DFT results

r2SCAN+rVV10 run on ThCr2Ge2C (space group P4/mmm, No. 123) finished: largest atomic magnetic moment = 1.72 μ_B, saturation magnetization = 0.00 T, magnitude of the spin polarization at the Fermi level = 0.00 %, energy by which FM order is favored over the best competing order = -8 meV per magnetic atom
r2SCAN+U+rVV10 run on ZnMnCl4 (space group Cmcm, No. 63) finished: largest atomic magnetic moment = 4.46 μ_B, saturation magnetization = 0.00 T, energy by which FM order is favored over the best competing order = -2 meV per magnetic atom